DFT results

C4H20Al4Cl2P2O6 in P-1; SevenNet-l3i5+D3(BJ) (machine-learned potential); formation energy from the elements -0.8 eV per atom
SiSSe in Ima2; rVV10; formation energy from the elements -0.5 eV per atom
D03 Fe3Ga; SevenNet-l3i5 (machine-learned potential); formation energy from the elements -0.2 eV per atom
stannite Cu2CdGeSe4 in I-42m; MACE-MPA-0 (machine-learned potential); formation energy from the elements -0.4 eV per atom
Rh3Au5 in I-4m2; GGA-PBEsol; formation energy from the elements 0.2 eV per atom
C6H10Cl4N4Ni in P-1; r²SCAN+rVV10; formation energy from the elements -0.3 eV per atom
CaZnOS in P63mc; GGA-PBEsol; formation energy from the elements -1.9 eV per atom
W2MoSi5C8 in R3m; BEEF-vdW (remark: doubtful: it includes the strain energy of another functional's geometry); formation energy from the elements 0.1 eV per atom
GaAlSb2 in P63mc; r²SCAN+D3(BJ); formation energy from the elements 0.1 eV per atom
Fe6PbSi in R-3m; WC; formation energy from the elements 0.0 eV per atom
Ta5W4Mo in P4/mmm; r²SCAN+rVV10; formation energy from the elements -0.1 eV per atom
TaNbAs2 in P3m1; PET-MAD-S 1.6 (machine-learned potential); formation energy from the elements 0.0 eV per atom
MgIrRuNiC in Pmmm; HSE; formation energy from the elements -0.1 eV per atom
Rb3SbBr6 in Fm-3m; revTPSS; formation energy from the elements -1.4 eV per atom
SmBi2O4Cl in P4/mmm; SevenNet-l3i5 (machine-learned potential); formation energy from the elements -2.0 eV per atom
RuCo4 in I4/m; GGA-PBEsol; formation energy from the elements 0.1 eV per atom
CoTiRhSe4 in Cm; PET-OMat-S (machine-learned potential); formation energy from the elements -0.6 eV per atom
AgCu2O4 in Imma; MACE-MPA-0 (machine-learned potential); formation energy from the elements -0.4 eV per atom
VMnFeSn in F-43m; RPA@PBEsol (remark: doubtful: it includes the strain energy of another functional's geometry); formation energy from the elements -0.1 eV per atom
NiAg4Al5 in P3m1; GGA-PBEsol; formation energy from the elements -0.1 eV per atom
Hf2TiNiSi4 in Pmm2; GGA-PBEsol; formation energy from the elements -0.5 eV per atom
TiS2 in P42/mnm; MS2 (remark: doubtful: it includes the strain energy of another functional's geometry); formation energy from the elements -1.3 eV per atom; vs observed: TiS2 (A (low-temperature solid), P-3m1): formation enthalpy = -407.1 kJ/mol (298 K)
ordered Sr0.2Ca0.8Ag in P4/mmm; r²SCAN+SOC (remark: doubtful: it includes the strain energy of another functional's geometry); formation energy from the elements -0.3 eV per atom
Sr2CoZnO2S2 in P3m1; LDA (remark: doubtful: it includes the strain energy of another functional's geometry); formation energy from the elements -1.8 eV per atom